DFT results

Calculations on V_{Pb}^0 in trigonal Pb3SiGe2C6 in #157 (36-atom cell) with r2SCAN+rVV10 yield a max. atomic spin moment m_s of 0.485 μ_B.
With revPBE, we obtain for Al_{Si} in α-ThSi2-type LaSi2 in #141 (1 in 20) a near-Fermi-level density of states (DOS, window half-width ≈ 0.4 eV) of 0.487 states/eV per atom.
Calculations on Cd3PbSe4 in Pm-3m with GGA-PBE (remark: doubtful: the cell and its end members may not have kept one structure) yield an excess enthalpy over a mechanical mixture of Fm-3m PbSe and Fm-3m CdSe of 33.40 meV atom⁻¹.
Calculations on orthorhombic PNbO4 in #33 with GGA-PBE (remark: doubtful: it includes the strain energy of another functional's geometry) yield a formation energy per atom of -2.09 eV atom⁻¹.
Calculations on Mg2CdHg3Te6 in C2 with r²SCAN yield a mean bond length at the Hg site for 4-fold coordination of 2.848 Å and a mean bond length at the Cd site for 4-fold coordination of 2.840 Å.
Calculations on tetragonal ordered Sc0.25In0.5Al0.25N in #111 with HSE yield a calculated max. energy gap near E_F of 2.428 eV and a calculated ε(lowest unoccupied) − ε(highest occupied) of 2.428 eV.
With PET-OMat-S (machine-learned potential), we obtain for orthorhombic Y2Sc2InGa2N7 in #44 (remark: doubtful: the cell and its end members may not have kept one structure) an excess enthalpy over a mechanical mixture of Imm2 Y2Sc2In3N7 and Imm2 Y2Sc2Ga3N7 of 3.374 meV atom⁻¹.
With HSE, we obtain for the (11-20) facet of trigonal GaAlNP in #156 (5.3 Å film) an IP of 5.97 eV.